Calculated properties

Calculations on a germanium-on-phosphorus substitution (Ge(P)) in LaPS [Pnma] (1 in 8) with PBEsol (remark: doubtful) yield a total spin magnetic moment of the cell of 0.250 Bohr magnetons and a largest local magnetic moment (spin contribution) of 0.046 Bohr magnetons.
With r2SCAN+D3(BJ)-ATM, we obtain for a copper-on-calcium substitution (Cu(Ca)) in calcium fluoride [Fm-3m] (1 in 8) a total spin magnetic moment of the cell of 1 Bohr magnetons and a largest local magnetic moment (spin contribution) of 0.798 Bohr magnetons.